First-principles data

[HSE06] Sn2SiGeO8 in Pmmm, no. 47: calculated band-gap energy = 3.0 eV